First-principles data

Compound, Case, Functional, Remark, Result
bare (0001) face of ruthenium, "full inhibitor layer of (tert-butyl)(dimethylamino)dimethylsilane (bound by SiMe2(tBu)(NMe2) → SiC8H20N* + ½ H2), surface cell area 1.57 nm², 1.9 molecules nm⁻²", rev-vdW-DF2//r2SCAN+rVV10, r2SCAN+rVV10 missed its lab check on layers' densities and losses, layer-averaged reaction energy per molecule -1.14 eV
pristine (100) surface of TiN, "TiI4 adsorbed on a full inhibitor layer of butanethiol (bound by BuSH → C4H9S* + ½ H2; 5.6 per nm²), less one molecule per cell,, 1.78 nm² periodic slab model", rev-vdW-DF2//r2SCAN+rVV10, not checked against measurements; the reference layer relaxed to a lower form, molecular adsorption energy (negative if bound) -0.50 eV